Crystal & Symmetry & Method & Volume [Å³/atom] \\
\hline
Ca6TiO8 & Fm-3m & CHGNet 0.3.0 (machine-learned potential) & 14.3 \\